When the bcc Mo(110) / 7.2 O atoms per nm² / hcp Ru(0001) junction (sequence from the lowest layer up, 14:15 near-coincidence of surface cells, strains within 1.4%, 11° rotation between one crystal's close-packed rows and the next's) is calculated with r2SCAN (remark: an idealized interface), the mean net Bader charge on interlayer O is -1.23 e, the minimum O–Mo separation is 2.00 Å and the minimum O–Ru separation is 3.29 Å.